{"formula": "Si₂CN₄", "sg": "Aea2, orthorhombic", "case": "Pt_Si defect", "xc": "r²SCAN", "remark": "the spin is unsure", "unpaired electrons (charge +2)": 0.0, "unpaired electrons (charge +1)": 1, "unpaired electrons (charge 0)": 0.0, "unpaired electrons (charge -1)": 1, "unpaired electrons (charge -2)": 2, "unpaired electrons (charge -3)": 1}